Simulation summary

## SiH3OCH(CH3)2/C54-TiSi2(111) (Si-terminated)
rev-vdW-DF2 results
minimum adsorbate–surface Si–Ti distance: 2.99 Å
minimum adsorbate–surface H–Ti distance: 1.87 Å
C–C bond distance in the adsorbate: 1.52 Å
d_C–O of the adsorbed species: 1.45 Å
d_O–Si of the adsorbed species: 1.65 Å
d_max(Si-H) within the adsorbate: 1.60 Å

## SiH4 adsorbed on bare Ti(0001), coverage 0.84 per nm², reacted: split into SiH (on Ti) and 3 × H (on Ti), 3 Si-H bonds opened
RPBE results
remark: the slab's magnetism is unchecked
shortest Si-Ti bond length between adsorbate and surface: 2.55 Å

## SiBr2CH3 on Si-terminated TiSi(210) (b < c < a setting)
rev-vdW-DF2 results
minimum adsorbate–surface Si–Ti distance: 2.50 Å
minimum adsorbate–surface Br–Ti distance: 2.65 Å
d_C–H of the adsorbed species: 1.10 Å
d_C–Si of the adsorbed species: 1.89 Å
d_max(Si-Br) within the adsorbate: 2.49 Å